First-principles data

formula	space group	case	functional	remark	result
gold(I) fluoride	Pnma	at T = 600 K	r2SCAN+rVV10	-	cubic force at classical thermal amplitudes (% of harmonic) 26; percentage contribution of four-phonon processes to the scattering of heat-carrying phonons 27; percentage of κ_lat carried by phonon coherences 5
praseodymium sesquioxide	Ia-3	-	DFT (r2SCAN)	-	1D u_rms(Pr) at 298 K 0.068 Å; 1D u_rms(O) at 298 K 0.082 Å
MgIn2TiO6	R3	-	DFT (r2SCAN)	signs depend on the cell's orientation	ionic contribution to the Pockels coefficient r33 -6.15 pm/V; ionic contribution to the Pockels coefficient r13 -3.11 pm/V; ionic contribution to the Pockels coefficient r11 -1.92 pm/V; ionic contribution to the Pockels coefficient r51 -1.47 pm/V; ionic contribution to the Pockels coefficient r22 0.72 pm/V; ionic contribution to the Pockels coefficient r41 0.34 pm/V
Ta2FePtSn2	I-42d	-	DFT (r2SCAN)	-	average phonon frequency of the Ta atoms 138 1/cm; average phonon frequency of the Fe atoms 257 1/cm; average phonon frequency of the Pt atoms 140 1/cm; average phonon frequency of the Sn atoms 164 1/cm